Ti adatom at a close-packed Pt(100) step by r²SCAN+rVV10 (remark: this method missed its lab check on metal adatoms; the adatom is metastable, as it's lower once it enters or rearranges the surface; the program warned about an electronic state) → adsorption energy at the step's foot, from the free atom (negative if bound) -7.918 eV
amorphous In-Ga mixed oxide with a molar In-to-Ga ratio of 3:1, In atom (bonded to 6 O at 2.10 to 2.32 Å), undefected host, quenched structure no. 6 by r2SCAN meta-GGA (remark: such values missed their lab check, which had only other elements; a learned potential made the glass) → quadrupole coupling C_Q of ¹¹⁵In 229 MHz, field-gradient asymmetry η 0.55